optB88-vdW run on MgGaSiN₃ in Cc finished: calculated energy band gap = 3.73 eV
WC run on Ba₄Pt intermetallic in Pm3̄m finished: calculated energy band gap = 0.00 eV
r2SCAN+rVV10 run on V3Mn2Al in P4/mmm finished: calculated energy band gap = 0.00 eV
PBEsol run on Hf2ReRh in P4/mmm finished: calculated energy band gap = 0.00 eV